DFT results

* C4H4O3N2 [#2]: r²SCAN r2SCAN band gap without spin-orbit coupling 2.81 eV
* AgNb(AsO4)2 [P-3m1]: HSE calculated minimum direct band gap 4.08 eV, calculated band gap with SOC 3.81 eV
* NaLi3(NH2)4 [I-4]: r2SCAN shifted to the HSE06 gap long-wavelength limit of the optical refractive index n∞ 1.56, electronic dielectric constant 2.42, 589 nm refractive index 1.58, long-wavelength Δn 0.012, optical anisotropy Δn (589 nm) 0.015, Vd 35
* AlKCs2Sb2 [#72]: r2SCAN+rVV10 E_hull 0.0 meV atom⁻¹, cohesive energy 2.59 eV/atom, theoretical density 3.98 g cm⁻³, formation energy with SOC -0.618 eV/atom
* V2O3 [P1]: r2SCAN+U hole effective mass at 7° from the c axis 8.7 m₀, effective mass of holes at 13° to the bc-plane normal 31 m₀, mh* (14° from b) 34 m₀
* Bi2Ca2O5 [#2]: r²SCAN average electron effective mass 3.30 m₀
* ScMgPt2 [P4/mmm]: r²SCAN resistivity–mean free path product along the worst axis 68.3 ×10⁻¹⁶ Ω m²
* NaCl-type RhH: r²SCAN modulus of rigidity 90.6 GPa, elastic modulus (E) 242 GPa, Poisson ratio 0.33, theoretical density 10.6 g cm⁻³, B 242 GPa, universal elastic anisotropy (AU) 0.14
* LaPt3Al2 [P6/mmm]: r²SCAN Al 3p PDOS per atom integrated over occupied states 2.1, occupied Al 3p band center relative to the Fermi level -4.06 eV
* ordered SrMg0.5Zn1.5Al2 [#115]: r²SCAN V/N 22 Å³/atom
* Fe3MnS4 [#215]: r²SCAN dE_g/dP -23.9 meV/GPa, calculated volumetric deformation potential of the energy gap 0.87 eV, calculated V(∂Eg^dir/∂V) 0.87 eV, volume scaling exponent of the magnetic moment 0.41, B 36.5 GPa
* RuY3O6 [#148]: r²SCAN modulus of rigidity 81.4 GPa, elastic modulus (E) 211 GPa, Poisson ratio 0.30, theoretical density 5.92 g cm⁻³, B 168 GPa, universal elastic anisotropy (AU) 0.23
* SnAlAg2S4 [#82]: r²SCAN μ_Sn 0.14 Bohr magnetons, μ_S 0.12 Bohr magnetons
* GaFeMn2O6 [#1]: r2SCAN+U average electron effective mass 1.60 m₀
* Cr4Rh5Ir4 [I4/m]: r²SCAN Cr 3d PDOS per atom integrated over occupied states 4.9, occupied Cr 3d band center relative to the Fermi level -2.17 eV, Rh 4d PDOS per atom integrated over occupied states 8.2, occupied Rh 4d band center relative to the Fermi level -3.15 eV, Ir 5d PDOS per atom integrated over occupied states 7.9, occupied Ir 5d band center relative to the Fermi level -3.52 eV
* RhCs2OCl5 [#63]: r2SCAN+rVV10 dE_g/dP -26.0 meV/GPa, calculated volumetric deformation potential of the energy gap 0.49 eV, calculated V(∂Eg^dir/∂V) 0.46 eV, volume scaling exponent of the magnetic moment 0.08, B 18.8 GPa